Computed values

La3Tl (space group Pm-3m), (110) surface; DFT-r2SCAN; work function: 2.81 eV
LiRu4ZnP4 (space group P4/mmm); DFT-r2SCAN; net magnetic moment: 0.00 μB per atom
AgF3 (space group C2/c); DFT-r2SCAN; volume: 14.5 Å³ per atom
Hg4OF6 (space group P63mc); DFT-r2SCAN; net magnetic moment: 0.00 μB per atom
CsKTa2Si4O14 (space group Amm2); DFT-r2SCAN; volume: 14.6 Å³ per atom
marcasite RuP2; DFT-PBE; shear modulus: 139 GPa; Young's modulus: 335 GPa
K2PdBr5 (space group P4/mmm); DFT-HSE06; computed band gap: 0.85 eV
Na7Cu4P4 (space group Pm); DFT-r2SCAN; density: 2.92 g/cm³; energy above competing phases: 70 meV/atom; cohesive energy: 2.84 eV/atom; states at Fermi level: 0.34 per eV per atom
Ag2ZnGeTe4 (space group I-42m); r2SCAN+rVV10; net magnetic moment: 0.00 μB per atom
PdHg4 (space group Im-3m), without spin polarization; r2SCAN+rVV10; formation energy: -0.12 eV per atom
NdCu2Ge2 (space group I4/mmm); DFT-PBEsol; volume: 17.0 Å³ per atom
hexagonal Sc3In (space group P63/mmc); DFT-r2SCAN; density: 4.48 g/cm³; energy above competing phases: -24 meV/atom; cohesive energy: 4.00 eV/atom; states at Fermi level: 0.77 per eV per atom [measured: density 4.38 g/cm³ (hexagonal)]
Y2SeCl2 (space group R-3m); r2SCAN+rVV10; computed band gap: 0.00 eV
SmMn4Al8 (space group I4/mmm); DFT-r2SCAN; volume: 15.7 Å³ per atom
FeZrCl6 (space group C2/c); r2SCAN+U (remark: the magnetic order is undecided); net magnetic moment: 0.50 μB per atom
double perovskite Ba2ScOsO6; DFT-r2SCAN; mass that the first step takes up as CO2: 10.9 %